Within r2SCAN, orthorhombic Pb3SnSeTe2S in Pmm2 (-0.8% biaxial strain in the (001) plane) (remark: doubtful: the cells may differ in a second way, such as a distortion that only some of them made, so their differences needn't come from the stated change) is found to have a calculated lowest direct band-gap energy E_dir of 0.284 eV. orthorhombic TeO3 in Ama2 was studied in r2SCAN+rVV10, where its calculated lowest direct band-gap energy E_dir equals 1.547 eV. monoclinic In5AlP6 in Pm (+2.25% biaxial strain in the (010) plane) was studied in PBE0-1/3, where its calculated lowest direct band-gap energy E_dir equals 2.503 eV. Within TASK, cubic LiZrRhPb in F-43m is found to have a calculated lowest direct band-gap energy E_dir of 2.180 eV. triclinic KGaBr6 in P1 (on the lattice of RbGaBr6) was studied in evGW0@r2SCAN, where its calculated lowest direct band-gap energy E_dir equals 5.630 eV. Within HSE06, C4Si in R3m is found to have a calculated lowest direct band-gap energy E_dir of 4.365 eV. triclinic SrCaSi4O10 in P1 was studied in HSE06, where its calculated lowest direct band-gap energy E_dir equals 7.082 eV. Within HSE06, monoclinic Ca2SrAl2As4 in C2/m (+6.75% shear strain between [001] and [010]) is found to have a calculated lowest direct band-gap energy E_dir of 0.647 eV. monoclinic Hf2Zr2Se7Te in Cm (+1% uniaxial strain along [001]) was studied in HSE06+D3(BJ), where its calculated lowest direct band-gap energy E_dir equals 0.384 eV. monoclinic C2H5O3Re in P2_1/c was studied in HSE06+D3, where its calculated lowest direct band-gap energy E_dir equals 5.172 eV. tetragonal Li2MgCdAs2 in P-4m2 was studied in r2SCAN, where its calculated lowest direct band-gap energy E_dir equals 1.305 eV. orthorhombic PbCO3 in Pmmn was studied in HSE06, where its calculated lowest direct band-gap energy E_dir equals 5.220 eV. Experiment gives PbCO3 (Pnma) a band gap of 4.4 eV. triclinic C7H6N4S3 in P-1 was studied in AK13, where its calculated lowest direct band-gap energy E_dir equals 2.303 eV. orthorhombic In2Al3As3Sb2 in Imm2 (+1% biaxial strain in the (001) plane) was studied in PBE0, where its calculated lowest direct band-gap energy E_dir equals 1.668 eV. tetragonal RbMgNaTe2 in I-4m2 was studied in AM05, where its calculated lowest direct band-gap energy E_dir equals 1.927 eV. triclinic C10H10Cl2HgN6O2 in P-1 (at 1.5 GPa) was studied in DD-RSH-CAM, where its calculated lowest direct band-gap energy E_dir equals 5.337 eV.